DFT results

- aqueous cleavage of the Si-Si bond of Si(AsH2)(SiH3)(OH)-SiH3 (a cluster model of silicon with arsenic) by F⁻, 1 M etchant, 3 more waters treated explicitly, associative channel, distinct from the lowest-lying path found: ωB97M-V/C-PCM//B3LYP-D4 (remark: this method missed its lab check) activation free energy at 25 °C (largest rise from the reactants or any earlier minimum) 59.1 kJ/mol
- the aqueous cleavage of the Si-O bond of Si(OH)F2-OSiH3 (a cluster model of SiO2) by HF with acetic acid, 3 further explicit waters, etchant at 1 mol/L, its parts already together, associative path: ωB97M-V/SMD//B3LYP-D4 (remark: this method missed its lab check) activation free energy at 25 °C (largest rise from the reactants or any earlier minimum) 37.4 kJ/mol, common logarithm of the transition-state theory (TST) rate per bond per second with 1 molar pre-associated etchant at 25 °C 6.2
- aqueous cleavage of the Si-N bond of Si(OH)2-NH in the ring Si(OH)2NH(SiH2NH)2 (a cluster model of silicon nitride) by F⁻, microsolvated by 3 extra waters, 1 mol/L etchant, associative route: LC-ωPBE-D3(BJ)/SMD//B3LYP-D4 (remark: this method missed its lab check; ωB97M-V's Si-N barriers are far below those from measured etch rates) activation free energy at 25 °C (largest rise from the reactants or any earlier minimum) 72.5 kJ/mol, common logarithm of the transition-state theory (TST) rate per bond per second in 1 molar etchant at 25 °C 0.1
- the aqueous cleavage of the Si-Cl bond of Si(OSiH3)(OH)2-Cl (a cluster model of SiO2 with leftover Cl) by acid hydrolysis with H3O⁺, 3 further explicit waters, etchant at 1 mol/L, associative path: DLPNO-CCSD(T)/CBS//B3LYP-D4 plus ωB97M-V/SMD solvation (remark: this method missed its lab check; probably too high, as the hydronium must stay beside the bond) activation free energy at 25 °C (largest rise from the reactants or any earlier minimum) 72.0 kJ/mol, common logarithm of the transition-state theory (TST) rate per bond per second in 1 molar etchant at 25 °C 0.2
- aqueous cleavage of the Si-O bond of Si(OH)2-O in the ring Si(OH)2O(SiH2O) (a cluster model of strained SiO2) by F⁻, microsolvated by 3 extra waters, 1 mol/L etchant, associative route: ωB97M-V/C-PCM//B3LYP-D4 (remark: this method missed its lab check) activation free energy at 25 °C (largest rise from the reactants or any earlier minimum) 19.3 kJ/mol, common logarithm of the transition-state theory (TST) rate per bond per second in 1 molar etchant at 25 °C 9.4
- the aqueous cleavage of the Si-N bond of Si(CH3)(OH)2-NHSiH3 (a cluster model of SiCN) by H3PO4, 3 further explicit waters, etchant at 1 mol/L, associative path: ωB97M-V/C-PCM//B3LYP-D4 (remark: this method missed its lab check; ωB97M-V's Si-N barriers are far below those from measured etch rates) activation free energy at 25 °C (largest rise from the reactants or any earlier minimum) 42.2 kJ/mol, common logarithm of the transition-state theory (TST) rate per bond per second in 1 molar etchant at 25 °C 5.4
- cleavage of the Si–N bond of the silicon nitride cluster model Si(OH)2F-NHSiH3 by H3PO4 in aqueous solution, microsolvated by 3 extra waters, 1 mol/L etchant, associative route: ωB97M-V/SMD//B3LYP-D4 (remark: this method missed its lab check; ωB97M-V's Si-N barriers are far below those from measured etch rates) activation free energy at 25 °C (largest rise from the reactants or any earlier minimum) 36.2 kJ/mol, common logarithm of the transition-state theory (TST) rate per bond per second in 1 molar etchant at 25 °C 6.5, log_10 of the per-bond second-order Eyring rate constant (M⁻¹ s⁻¹) at 25 °C in the dilute limit 6.5
- reaction in water in which H2O2 oxidizes the Si–H bond of Si(SiH3)(OH)2–H (a molecular model of silicon), with 3 extra water molecules treated explicitly, 1 mol L⁻¹ etchant, oxidation via a multistep mechanism: PBE0-D3(BJ)/SMD//B3LYP-D4 (remark: this method missed its lab check) activation free energy at 25 °C (largest rise from the reactants or any earlier minimum) 99.7 kJ/mol, common logarithm of the transition-state theory (TST) rate per bond per second in 1 molar etchant at 25 °C -4.7